Crystal; Theory; Remark; Γ_hop per path for step descent at 25 °C [s⁻¹]; Γ_hop per path for step descent at 100 °C [s⁻¹]; Γ_hop per path for step descent at 250 °C [s⁻¹]; Γ_hop per path for step descent at 400 °C [s⁻¹]
one adsorbed silver atom at a step with a triangular microfacet (B type) on the (0001) surface of osmium; transition-state theory on r²SCAN+rVV10; this method missed its lab check on barriers; 27000; 930000; 5.2e+07; 4.8e+08
lone Sb adatom at a square-microfaceted A step on Ir(111); transition-state theory on PBEsol with r²SCAN+rVV10's prefactor; the same calculation in r2SCAN+rVV10 missed its lab check on barriers; 1.6e+08; 1.1e+09; 9.3e+09; 3.1e+10
a single Ag adatom at a B step (with a triangular microfacet) of Hf(0001); transition-state theory on r²SCAN+rVV10 with PBEsol's prefactor; "this method missed its lab check on barriers; the slab's magnetism may be an artefact"; 0.75; 220; 140000; 5.2e+06